Formula; Symmetry; Method; Density [g/cm³]; Energy above competing phases [meV/atom]; Cohesive energy [eV/atom]; States at Fermi level [per eV per atom]
rhombohedral EuMgS₂ (europium magnesium sulfide); R-3m, #166; DFT-PBE; 4.62; 76; 4.13; 0.24